First-principles data

1. gas-phase ligand-exchange reaction TiI₄ + Ga(CH₃)₃ → Ti(CH₃)I₃ + Ga(CH₃)₂I: ωB97X-D3(BJ) Ti–C internuclear separation for the new bond in the first-listed product 2.01 Å, MBO(Ti–C) for the new bond in the first product 1.23, first product's Hirshfeld charge on titanium 0.27 e, length of the new gallium–iodine bond in the second reaction product 2.49 Å, Mayer's bond order for the new gallium-iodine bond in the second-listed product 1.03, q_Hirshfeld(Ga) in product 2 0.47 e
2. gaseous W(CO)4(NMe3), name: tetracarbonyl(trimethylamine)tungsten: binary-encounter-Bethe (BEB) theory on Hartree-Fock orbitals with an ωB97M-V threshold (remark: not checked against measurements) Maxwellian electron-impact ionization rate coefficient at Te = 2 eV 1.6e-15 m³/s, Maxwellian electron-impact ionization rate coefficient at Te = 3 eV 8.1e-15 m³/s, Maxwellian electron-impact ionization rate coefficient at Te = 5 eV 3.8e-14 m³/s, Maxwellian electron-impact ionization rate coefficient at Te = 10 eV 1.8e-13 m³/s
3. surface reaction RuCl₂(CO)₃_ads → RuCl(CO)₃_ads + Cl_ads on Ru(0001) with 9.8 × 10¹⁴ cm⁻² of preadsorbed H, supercell area of 1.02 nm²: harmonic transition-state theory on RPBE//rev-vdW-DF2 (remark: may be too fast, as any rise to the separated fragments isn't counted) log10 k_fwd (s⁻¹) at 200 °C 11.9, log10 k_fwd (s⁻¹) at 300 °C 12.1, log10 k_fwd (s⁻¹) at 400 °C 12.1, decadic logarithm of the reactive sticking coefficient at 300 °C in the absence of blocking by the layer 0.0
4. amorphous gallium-zinc oxide (1:1 Ga:Zn), Ga atom (bonded to 4 O; 2.98 Å from the defect) at an O vacancy (charge +2; the missing O was bonded to 2 Ga and 1 Zn; nearest metals Zn at 1.8 Å, Ga at 2.0 Å, Ga at 2.4 Å, Ga at 3.0 Å and Zn at 3.2 Å): HSE06 on r²SCAN geometries (remark: such values missed their lab check; a learned potential made the glass) C_Q(⁷¹Ga) 17.5 MHz